Simulation summary

Sc2HfS4 (Cmmm), neutral S vacancy (4-fold site), supercell size: 28 atoms, reference: pure elements by r²SCAN → formation enthalpy 4.42 eV
Nb2Pd9Sb (P4/mmm), neutral Pd vacancy (site 2 of 4), supercell size: 24 atoms, reference: pure elements by MS-PBEl (remark: doubtful: it includes the strain energy of another functional's geometry) → formation enthalpy 2.43 eV
Zr2Pt3Se10 (P-3m1), neutral Zr vacancy, supercell size: 45 atoms, reference: pure elements by r²SCAN (remark: doubtful: it includes the strain energy of another functional's geometry) → formation enthalpy 7.51 eV
YZrZn (Cmcm), neutral Zr interstitial, 36-atom cell, from the pure elements by PBEsol → formation enthalpy 2.73 eV
IrAgCu2Al4 (P3m1), neutral Al-on-Cu antisite defect (13-fold site), supercell size: 32 atoms, reference: pure elements by PET-OMAD-S (machine-learned potential) → formation enthalpy 0.28 eV
La3Cu4P4 (Immm), neutral La vacancy (14-fold site), supercell size: 33 atoms, reference: pure elements by r²SCAN → formation enthalpy 3.07 eV
AlGeTe3, neutral Al vacancy in a sheet, 40-atom cell, from the pure elements by PBEsol (remark: doubtful) → formation enthalpy 3.24 eV
CoCuAl2 (Fm-3m), neutral Co vacancy, 32-atom cell, from the pure elements by BEEF-vdW (remark: doubtful: it includes the strain energy of another functional's geometry) → formation enthalpy 0.91 eV